DFT results

formula & space group & case & theory & remark & result \\
\hline
InGa3AlP5 & R3m & +1.5% biaxial strain in the (0001) plane & HSE03 & - & calculated smallest direct gap 1.735 eV \\
Sn$_{2}$GeSi & P-4m2 & -1% biaxial strain parallel to (001) & PBE+D3(BJ) & without LO-TO splitting & highest zone-center phonon frequency 329 cm⁻¹ \\